Computed values

formula	space group	method	formation energy [eV per atom]
Sn₂Ti₅S₁₂	C2/m	r2SCAN+rVV10	-1.28